We ran a learned potential on amorphous Si-Ti-O-N (cation ratio Si:Ti = 94:6, N/(N+O) = 0.3) and found that its ρ is 2.575 g/cm3, its atomic density (N) is 75.773 atoms/nm³ and its mean coordination number (CN) of cations is 4.029.

We ran r²SCAN+rVV10 on amorphous Si-Al-O-N (cation ratio Si:Al = 93:7, N/(N+O) = 0.48) (remark: a learned potential made the glass) and found that its ρ is 2.71 g/cm3.

We ran a learned potential on amorphous Si-Ta-Y-O-N (cation ratio Si:Ta:Y = 74:19:7, N/(N+O) = 0.39) and found that its ρ is 3.993 g/cm3, its atomic density (N) is 74.723 atoms/nm³ and its mean coordination number (CN) of cations is 4.360.

We ran r²SCAN+rVV10 on amorphous LaTiOx (La:Ti = 76:24) (remark: a learned potential made the glass) and found that its ρ is 5.803 g/cm3, its Young's modulus of elasticity is 91.588 GPa, its cation coordination number (mean) is 6.451, its average bond distance is 2.374 Å and its formation energy is -3.660 eV/atom.

We ran a learned potential on amorphous Mg64Si36 oxide and found that its ρ is 2.762 g/cm3, its atomic density (N) is 82.757 atoms/nm³ and its mean coordination number (CN) of cations is 4.549.

We ran r²SCAN+rVV10 on amorphous Ta0.66Bi0.14La0.12Zr0.08Ox (remark: a learned potential made the glass) and found that its ρ is 7.60 g/cm3.

We ran r²SCAN+rVV10 on amorphous Al57Ta34Si9 oxide (remark: a learned potential made the glass) and found that its ρ is 5.111 g/cm3, its Young's modulus of elasticity is 115.484 GPa, its cation coordination number (mean) is 4.871, its average bond distance is 1.858 Å and its formation energy is -3.095 eV/atom.

When amorphous Si-Al-B-O-N (cation ratio Si:Al:B = 72:19:9, N/(N+O) = 0.65) is calculated with r²SCAN+rVV10 (remark: a learned potential made the glass), the ρ is 2.854 g/cm3, the Young's modulus of elasticity is 186.690 GPa, the cation coordination number (mean) is 3.909, the average bond distance is 1.718 Å and the formation energy is -1.676 eV/atom.

We ran r²SCAN+rVV10 on amorphous Hf0.44Ta0.29Al0.22Sc0.05Ox (remark: a learned potential made the glass) and found that its ρ is 7.76 g/cm3.

We ran r²SCAN+rVV10 on amorphous ZrNbOx (Zr:Nb = 77:23) (remark: a learned potential made the glass) and found that its ρ is 5.281 g/cm3, its Young's modulus of elasticity is 120.086 GPa, its cation coordination number (mean) is 6.362, its average bond distance is 2.100 Å and its formation energy is -3.451 eV/atom.

We ran r²SCAN+rVV10 on amorphous Al0.5Y0.38Zr0.12Ox (remark: a learned potential made the glass) and found that its ρ is 4.32 g/cm3.

When amorphous Si-Y-O-N (cation ratio Si:Y = 58:42, N/(N+O) = 0.37) is calculated with a learned potential, the ρ is 3.918 g/cm3, the atomic density (N) is 77.222 atoms/nm³ and the mean coordination number (CN) of cations is 5.099.

We ran r²SCAN+rVV10 on amorphous Si-Mg-O-N (cation ratio Si:Mg = 65:35, N/(N+O) = 0.56) (remark: a learned potential made the glass) and found that its ρ is 2.90 g/cm3.

When amorphous Zr65Cu35 is calculated with DFT (r2SCAN) (remark: a learned potential made the glass), the ρ is 7.070 g/cm3, the average CN is 12.205, the average bond distance is 3.004 Å and the formation energy is -0.007 eV/atom.

When amorphous Pb0.46Ga0.4Te0.14Ox is calculated with r²SCAN+rVV10 (remark: a learned potential made the glass), the ρ is 6.80 g/cm3.

We ran DFT (r2SCAN) on amorphous Ti–Zr–Al (56 at.% Ti, 32 at.% Zr and 12 at.% Al) (remark: a learned potential made the glass; some cells are partly ordered) and found that its ρ is 5.16 g/cm3.

When amorphous Zn74In13W13 oxide is calculated with r²SCAN+rVV10 (remark: a learned potential made the glass), the ρ is 6.106 g/cm3, the Young's modulus of elasticity is 87.715 GPa, the cation coordination number (mean) is 4.560, the average bond distance is 1.998 Å and the formation energy is -1.739 eV/atom.

We ran r²SCAN+rVV10 on amorphous Pb0.29Zn0.17La0.1Te0.44Ox (remark: a learned potential made the glass) and found that its ρ is 6.431 g/cm3, its Young's modulus of elasticity is 40.041 GPa, its cation coordination number (mean) is 4.539, its average bond distance is 2.207 Å and its formation energy is -1.512 eV/atom.

We ran r²SCAN+rVV10 on amorphous Hf0.69Zr0.16Mg0.15Ox (remark: a learned potential made the glass) and found that its ρ is 8.257 g/cm3, its Young's modulus of elasticity is 148.539 GPa, its cation coordination number (mean) is 6.282, its average bond distance is 2.102 Å and its formation energy is -3.640 eV/atom.

We ran r²SCAN+rVV10 on amorphous Ge23Sb22In6Se49 (remark: a learned potential made the glass) and found that its ρ is 5.20 g/cm3.

We ran r²SCAN+rVV10 on amorphous Ag–Ge–Te–Se (18 at.% Ag, 27 at.% Ge, 30 at.% Te and 25 at.% Se) (remark: a learned potential made the glass) and found that its ρ is 5.848 g/cm3, its Young's modulus of elasticity is 29.497 GPa, its average CN is 3.627, its average bond distance is 2.682 Å and its formation energy is -0.050 eV/atom.

We ran DFT (r2SCAN) on amorphous Ni54Ta40P6 (remark: a learned potential made the glass) and found that its ρ is 12.943 g/cm3, its average CN is 12.073, its average bond distance is 2.673 Å and its formation energy is -0.221 eV/atom.

We ran DFT (r2SCAN) on amorphous Fe–Co–Ta (51 at.% Fe, 35 at.% Co and 14 at.% Ta) (remark: a learned potential made the glass; some cells are partly ordered) and found that its ρ is 9.94 g/cm3.

We ran r²SCAN+rVV10 on amorphous Ge–Te–S (35 at.% Ge, 30 at.% Te and 35 at.% S) (remark: a learned potential made the glass) and found that its ρ is 4.19 g/cm3.

When amorphous Si-Mg-O-N (cation ratio Si:Mg = 53:47, N/(N+O) = 0.41) is calculated with r²SCAN+rVV10 (remark: a learned potential made the glass), the ρ is 2.90 g/cm3.

When amorphous Pb0.42Ge0.25Bi0.21Nb0.12Ox is calculated with r²SCAN+rVV10 (remark: a learned potential made the glass), the ρ is 7.080 g/cm3, the Young's modulus of elasticity is 39.031 GPa, the cation coordination number (mean) is 4.842, the average bond distance is 2.205 Å and the formation energy is -1.707 eV/atom.

When amorphous In0.74Si0.18Sn0.08Ox is calculated with r²SCAN+rVV10 (remark: a learned potential made the glass), the ρ is 6.13 g/cm3.

We ran r²SCAN+rVV10 on amorphous Hf78Zr22 oxide (remark: a learned potential made the glass) and found that its ρ is 8.62 g/cm3.

When amorphous Nb0.66Ti0.21Ta0.13Ox is calculated with r²SCAN+rVV10 (remark: a learned potential made the glass), the ρ is 4.610 g/cm3, the Young's modulus of elasticity is 78.511 GPa, the cation coordination number (mean) is 5.559, the average bond distance is 1.948 Å and the formation energy is -2.944 eV/atom.

When amorphous Ge–Si–Se (44 at.% Ge, 16 at.% Si and 40 at.% Se) is calculated with r²SCAN+rVV10 (remark: a learned potential made the glass), the ρ is 4.426 g/cm3, the Young's modulus of elasticity is 43.487 GPa, the average CN is 3.207, the average bond distance is 2.426 Å and the formation energy is -0.095 eV/atom.

We ran r²SCAN+rVV10 on amorphous Hf-Al-O-N (cation ratio Hf:Al = 52:48, N/(N+O) = 0.5) (remark: a learned potential made the glass) and found that its ρ is 7.28 g/cm3.

When amorphous Ge–Sb–Te–Se (28 at.% Ge, 16 at.% Sb, 29 at.% Te and 27 at.% Se) is calculated with r²SCAN+rVV10 (remark: a learned potential made the glass), the ρ is 5.25 g/cm3.